formula  system  functional  remark  log10 of the rate constant from the adsorbed state in s⁻¹ at 400 °C
methylated amorphous SiO2 (a model of SiOCH), with 2.8 Si-CH3 and 1.4 OH per nm²  reaction O-[C4H12NSi]* + MoO2Cl2 → O-MoOCl2(O[C4H12NSi])* at a full inhibitor layer of bis(dimethylamino)dimethylsilane (bound by SiMe2(NMe2)2 + H* → SiC4H12N* + C2H7N; 0.7 per nm²), 1.45 nm² cell, gas at 10 Pa  transition-state theory on HSE06-D3(BJ)//r²SCAN+rVV10  not checked against measurements; from a constrained structure, not a true saddle; one patch of a glass that a learned potential made; the slab may have a lower form; with estimated vibrations  -1.7